According to r2SCAN+rVV10, amorphous Y52Ta48 oxide (remark: a learned potential made the glass) has a density (d) of 6.938 g/cc, a modulus of elasticity in tension of 110 GPa, an average cation coordination of 6.50, an average nearest-neighbor bond length of 2.175 angstrom and a ΔEf of -3.48 eV/atom.